DFT results

HSE06 on r2SCAN+rVV10 geometries gives Li+Zr co-substituted rocksalt GaN (cation-site fractions: 4.17% Li, 8.33% Zr) (fully relaxed, single Ga42Zr4Li2N48 SQS) (remark: the same calculation in r2SCAN+rVV10 missed its lab check) an energy relative to the wurtzite phase of 727.4 meV per formula unit.

DFT-r2SCAN predicts that layered hexagonal (held flat) Al0.67Sc0.33N with O on 6.25% of the anion sites and compensating vacancies on 2.08% of the cation sites (stress-free, one quasi-random Al31Sc16N45O3 cell) (remark: not checked against measurements) has an energy relative to the wurtzite phase of 97.4 meV per formula unit.

DFT (LDA) predicts that sphalerite-type AlN with Sc occupying 50% of the cation sublattice (fully relaxed, single Al24Sc24N48 SQS) (remark: not checked against measurements) has an energy relative to the wurtzite phase of 44.4 meV per formula unit.

DFT-r2SCAN gives ZB Al0.75Sc0.25N containing 8.33% zinc and 8.33% silicon (cation basis) (fully relaxed, single Al28Sc12Si4Zn4N48 SQS) (remark: not checked against measurements) an energy relative to the wurtzite phase of 94.7 meV per formula unit.

DFT-r2SCAN gives layered hexagonal (held flat) AlN with In on 16.7% of the cation sites, with the dopants filling whole columns along c (stress-free, Al40In8N48 cell) (remark: not checked against measurements) an energy relative to the wurtzite phase of 338.5 meV per formula unit.

DFT-PBEsol predicts that B-doped AlN in the planar-constrained layered hexagonal phase (25% cation substitution, dopants sequentially filling neighboring (0001) planes) (σ = 0, Al36B12N48 supercell) (remark: not checked against measurements) has an energy relative to the wurtzite phase of 503.7 meV per formula unit.

DFT-r2SCAN predicts that zinc blende Al0.67Sc0.33N with Gd on 12.5% of the cation sites (stress-free, one quasi-random Al26Sc16Gd6N48 cell) (remark: not checked against measurements) has an energy relative to the wurtzite phase of 139.2 meV per formula unit.

HSE06 on r2SCAN+rVV10 geometries predicts that h-BN-like Al0.67Sc0.33N with 18.8% Hf and 6.25% compensating vacancies on the cation sublattice, constrained to be planar (fully relaxed, single Al20Sc16Hf9N48 SQS) (remark: not checked against measurements) has an energy relative to the wurtzite phase of 14.9 meV per formula unit.

DFT (LDA) predicts that zinc blende Ga0.75Sc0.25N with Y on 2.08% of the cation sites (stress-free, one quasi-random Ga35Sc12YN48 cell) (remark: not checked against measurements) has an energy relative to the wurtzite phase of 53.7 meV per formula unit.

DFT (LDA) gives layered hexagonal (held flat) AlN with Mg on 8.33% of the cation sites and Ti on 8.33% of the cation sites (stress-free, one quasi-random Al40Mg4Ti4N48 cell) (remark: not checked against measurements) an energy relative to the wurtzite phase of 93.2 meV per formula unit.

HSE06 on r2SCAN+rVV10 geometries predicts that h-BN-like GaN with 18.8% Zr and 6.25% compensating vacancies on the cation sublattice, constrained to be planar (fully relaxed, single Ga36Zr9N48 SQS) (remark: not checked against measurements) has an energy relative to the wurtzite phase of 280.8 meV per formula unit.

r2SCAN+rVV10 gives sphalerite-type GaN with Lu occupying 50% of the cation sublattice (fully relaxed, single Ga24Lu24N48 SQS) (remark: not checked against measurements) an energy relative to the wurtzite phase of 108.6 meV per formula unit.

DFT-PBEsol gives GaN, layered hexagonal, buckling suppressed by constraint, B dopant on 12.5% of cation sites (fully relaxed, single Ga42B6N48 SQS) (remark: not checked against measurements) an energy relative to the wurtzite phase of 404.8 meV per formula unit.

HSE06 on r2SCAN+rVV10 geometries predicts that layered hexagonal (held flat) AlN with Er on 4.17% of the cation sites (stress-free, one quasi-random Al46Er2N48 cell) (remark: not checked against measurements) has an energy relative to the wurtzite phase of 218.1 meV per formula unit.

DFT-PBEsol gives rocksalt-structured AlN with substitutional Yb at a cation fraction of 25% (fully relaxed, single Al36Yb12N48 SQS) (remark: the same calculation in r2SCAN+rVV10 missed its lab check) an energy relative to the wurtzite phase of 221.8 meV per formula unit.

DFT-r2SCAN gives sphalerite-type AlN with Y occupying 25% of the cation sublattice (fully relaxed, single Al36Y12N48 SQS) (remark: not checked against measurements) an energy relative to the wurtzite phase of 150.7 meV per formula unit.

DFT (LDA) gives layered hexagonal (held flat) AlN with Zn on 2.08% of the cation sites and O on 2.08% of the anion sites (stress-free, one quasi-random Al47ZnN47O cell) (remark: not checked against measurements) an energy relative to the wurtzite phase of 184.3 meV per formula unit.

r2SCAN+rVV10 predicts that layered hexagonal (held flat) Al0.83Sc0.17N with Gd on 4.17% of the cation sites (stress-free, one quasi-random Al38Sc8Gd2N48 cell) (remark: not checked against measurements) has an energy relative to the wurtzite phase of 173.1 meV per formula unit.

HSE06 on r2SCAN+rVV10 geometries predicts that h-BN-like AlN with 6.25% Hf and 2.08% compensating vacancies on the cation sublattice, constrained to be planar (fully relaxed, single Al44Hf3N48 SQS) (remark: not checked against measurements) has an energy relative to the wurtzite phase of 174.6 meV per formula unit.

DFT-PBEsol gives rocksalt-structured ZnO with substitutional Mg at a cation fraction of 75% (fully relaxed, single Mg36Zn12O48 SQS) (remark: the same calculation in r2SCAN+rVV10 missed its lab check) an energy relative to the wurtzite phase of -118.0 meV per formula unit.

DFT-r2SCAN gives Mg-Ti co-doped h-BN-like Al0.67Sc0.33N (8.33% Mg, 8.33% Ti of cation sites), constrained to be planar (fully relaxed, single Al24Sc16Ti4Mg4N48 SQS) (remark: not checked against measurements) an energy relative to the wurtzite phase of 27.9 meV per formula unit.

DFT-r2SCAN predicts that layered hexagonal (held flat) Ga0.75Sc0.25N with Lu on 8.33% of the cation sites (stress-free, one quasi-random Ga32Sc12Lu4N48 cell) (remark: not checked against measurements) has an energy relative to the wurtzite phase of 224.3 meV per formula unit.

DFT-r2SCAN predicts that layered hexagonal (held flat) AlN with Ca on 25% of the cation sites and Ta on 12.5% of the cation sites (stress-free, one quasi-random Al30Ca12Ta6N48 cell) (remark: not checked against measurements) has an energy relative to the wurtzite phase of 167.8 meV per formula unit.

DFT-r2SCAN gives rocksalt-structured AlN with substitutional Sc at a cation fraction of 16.7% (fully relaxed, single Al40Sc8N48 SQS) (remark: the same calculation in r2SCAN+rVV10 missed its lab check) an energy relative to the wurtzite phase of 217.6 meV per formula unit.